Simulation summary

PtSrRa2O6(110) slab (#225), 6.1 Å thick film by HSE03 -> ionization energy 4.40 eV
CuCaAs(110) slab (#109), 5.8 Å thick film by r²SCAN+D3(BJ)-ATM+SOC -> ionization energy 3.98 eV
cubic SnCa2(111) slab, 8.6 Å thick film by HSE06 hybrid DFT -> ionization energy 3.18 eV
Cu2CdGeS3Te (Cm), (010) surface, 11.9 Å film by r2SCAN meta-GGA -> ionization energy 5.58 eV
Hg2K2AsSb(11-20) slab (#156), 9.3 Å thick film by DFT (PBEsol) -> ionization energy 3.94 eV
Pb2O3 (P21/c), (001) surface, 10.8 Å film by r2SCAN meta-GGA -> ionization energy 5.86 eV
MoCs2OCl5(100) slab (#107), 3.6 Å thick film by HSE12s -> ionization energy 6.98 eV
OsBaF6(11-20) slab (#148), 11.2 Å thick film by r²SCAN+D3(BJ)-ATM -> ionization energy 5.55 eV
VFr2OF5(100) slab (#107), 9.5 Å thick film by r2SCAN meta-GGA -> ionization energy 7.75 eV
Ni2MnS6 (#12), nanosheet, 1-layer slab by r2SCAN meta-GGA -> ionization energy 5.90 eV
cubic InP(110) slab (#216), 14.5 Å thick film by HSE12s -> ionization energy 5.62 eV; vs experiment: ionisation energy 5.68 eV (single crystal, (110) face, photoelectric threshold)
YScN2 (I41/amd), (001) surface, 9.3 Å film by rev-vdW-DF2 -> ionization energy 3.52 eV
AcCsS2(11-20) slab (#160), 4.4 Å thick film by mBEEF -> ionization energy 4.75 eV
Al3Ga2InP6(100) slab (#5), 11.7 Å thick film by r²SCAN+D4 -> ionization energy 5.84 eV
ZrTeS4 (#10), nanosheet, 2 layers thick by EV93 -> ionization energy 5.62 eV
BiAuO2, (001) thin film, thickness: approx. 12 Å, indexing: ordered cell, substitution: Sb for outermost Bi by HISS -> ionization energy 6.06 eV
Pb2SeO4F2(001) slab (#15), 8.3 Å thick film by r2SCAN meta-GGA -> ionization energy 6.50 eV
MoBaSbO6(11-20) slab (#149), 5.4 Å thick film by HSE06 hybrid DFT -> ionization energy 5.69 eV
Sn4Pb2S3Se3(10-10) slab (#164), 7.2 Å thick film by r2SCAN meta-GGA -> ionization energy 4.95 eV
Ag2GeSiS4 (Pmn21), (110) surface, 10.3 Å film by DFT-LDA -> ionization energy 5.74 eV
TeO3, N substituting for O in a sheet, 1 in 24 by r2SCAN meta-GGA -> ionization energy 8.97 eV
Y3CeS6(010) slab (#11), 3.9 Å thick film by r2SCAN meta-GGA -> ionization energy 4.62 eV
TeAsCl (#156), nanosheet, 1-layer slab by MS0 (remark: doubtful) -> ionization energy 5.51 eV
Mg2GeSiO6 (P21/c), (010) surface, 5.0 Å film by MS0 -> ionization energy 6.23 eV
Zn3S2Se(11-20) slab (#156), 5.8 Å thick film by PBEsol+D3(BJ) -> ionization energy 5.91 eV
CeH2P2O6, sheet by DFT (PBEsol) -> ionization energy 6.69 eV
Zn2OSe(110) slab (#122), 3.6 Å thick film by DFT (PBEsol) -> ionization energy 6.15 eV
MgCuP (P63mc), (11-20) surface, 11.8 Å film by AM05 -> ionization energy 3.60 eV
Cs5CuSb2 (R-3m), (11-20) surface, 6.3 Å film by HSE06 hybrid DFT -> ionization energy 1.72 eV
CuV2F12 (P-1), sheet, 1 layer by rVV10 -> ionization energy 8.28 eV
TaLi2O3(010) slab (#12), 8.8 Å thick film by r2SCAN meta-GGA -> ionization energy 4.06 eV
KAgC2 (P4/mmm), (110) surface, 9.0 Å film by r2SCAN meta-GGA -> ionization energy 5.26 eV